First-principles data

* 2H-aluminium nitride, Hf<sub>Al</sub>-Ca<sub>Al</sub> complex, in the q = 0 charge state: r2SCAN meta-GGA (remark: such values missed their lab check) N 1s binding energy shift relative to defect-free bulk in the initial-state approximation (single atom 4.3 Å from the defect centre) 0.70 eV
* boron nitride (#216), C<sub>N</sub>-C<sub>N</sub> complex, in the q = 0 charge state: r2SCAN meta-GGA (remark: such values missed their lab check) initial-state E<sub>B</sub>(defective) − E<sub>B</sub>(pristine) for N 1s, averaged over 2 atoms 2.2 Å from the defect center -0.29 eV, initial-state E<sub>B</sub>(defective) − E<sub>B</sub>(pristine) for N 1s, averaged over 3 atoms 2.9 Å from the defect center -0.17 eV, initial-state E<sub>B</sub>(defective) − E<sub>B</sub>(pristine) for N 1s, averaged over 2 atoms 3.3 Å from the defect center -0.08 eV, initial-state E<sub>B</sub>(defective) − E<sub>B</sub>(pristine) for N 1s, averaged over 2 atoms 3.8 Å from the defect center 0.30 eV
* wurtzite GaN (P63mc), In on Ga's site next to interstitial Li, charge +1: r2SCAN meta-GGA (remark: such values missed their lab check) N 1s binding energy shift relative to defect-free bulk in the initial-state approximation (single atom 0.1 Å from the defect centre) 0.46 eV, N 1s binding energy shift relative to defect-free bulk in the initial-state approximation (single atom 3.1 Å from the defect centre) 0.52 eV, initial-state E<sub>B</sub>(defective) − E<sub>B</sub>(pristine) for N 1s, averaged over 2 atoms 3.2 Å from the defect center 0.57 eV, initial-state E<sub>B</sub>(defective) − E<sub>B</sub>(pristine) for N 1s, averaged over 2 atoms 3.3 Å from the defect center 0.18 eV, N 1s binding energy shift relative to defect-free bulk in the initial-state approximation (single atom 3.4 Å from the defect centre) 0.22 eV, N 1s binding energy shift relative to defect-free bulk in the initial-state approximation (single atom 4.4 Å from the defect centre) 0.54 eV